DFT results

r2SCAN run on hexagonal samarium(III) phosphate finished: static εr = 8 [measured: SmPO4 (P21/c): static permittivity = 11.1 (ceramic, microwave frequency)]
r2SCAN run on NASICON-type CdZr4(PO4)6 finished: static εr = 9
r2SCAN and r2SCAN+rVV10 run on defect chalcopyrite ZnGa2Te4 [I-4] finished: static εr = 12
r2SCAN run on triclinic Li2UMo2O10 [No. 2] finished: static εr = 8
r2SCAN and r2SCAN+rVV10 run on rhombohedral zirconium disulphide (ZrS2) [No. 166] finished: static εr = 30 [measured: ZrS2 (CdI2 type, P-3m1): static permittivity = 34.5 (in the basal plane, 298 K, from oscillator fit to reflectance, infrared reflectance)]
r2SCAN run on tetragonal aluminium monoxycarbide (Al2CO) [No. 122] finished: static εr = 11
r2SCAN+U and HSE06 run on monoclinic CeTaO4 [P21/c] finished: static εr = 38
r2SCAN run on rhombohedral La6UO12 [No. 148] finished: static εr = 18
r2SCAN run on monoclinic CaLaMgNbO6 [No. 8] finished: static εr = 36
r2SCAN+U and HSE06 run on tetragonal BaLuCuFeO5 [No. 99] finished: static εr = 18
r2SCAN run on trigonal BaZn(SO4)2 [No. 147] finished: static εr = 8
r2SCAN run on Ba3(BO3)P [P63/mmc] finished: static εr = 15
r2SCAN and r2SCAN+rVV10 run on AlC4N2H4Br3 [C2/c] finished: static εr = 4
r2SCAN+U and HSE06 run on murdochite-type Ni6MnO8 finished: static εr = 11
r2SCAN run on Ca2NBr [R-3m] finished: static εr = 12
r2SCAN run on orthorhombic Li2B2S5 [No. 63] finished: static εr = 6